First-principles data

FeCaN (P4₂/mmc, tetragonal), temperature: 300 / Boltzmann equation in PET-OMat, on a structure that the potential relaxed and DFT didn't (remark: without scattering by electrons or spins; metallic, and in good metals electrons carry most of the heat; the lattice part leaves out scattering by electrons, so may be too high) / mean lattice thermal conductivity at 300 K by the Boltzmann equation in a learned potential 11.07 W/(m K) / lattice thermal conductivity in its best direction at 300 K by the Boltzmann equation in a learned potential 13.75 W/(m K) / lattice thermal conductivity in its worst direction at 300 K by the Boltzmann equation in a learned potential 5.70 W/(m K) / ratio of the best direction's lattice thermal conductivity to the worst's at 300 K by the Boltzmann equation in a learned potential 2.41 / mean lattice thermal conductivity with one isotope of each element at 300 K by the Boltzmann equation in a learned potential 11.24 W/(m K) / lattice thermal conductivity along a at 300 K by the Boltzmann equation in a learned potential 13.75 W/(m K)